## Nb2Co7 (C2/m), (001) surface, 11.7 Å film
HSE03 results
remark: doubtful: the cells may be in different spin or electronic states, so their differences needn't come from the stated change
E$_{vac}$ − E$_F$: 4.6 eV

## tetragonal Ag$_3$CuAl$_3$ (I4mm), (110) facet, 6.3 Å thick layer
HISS results
E$_{vac}$ − E$_F$: 4.4 eV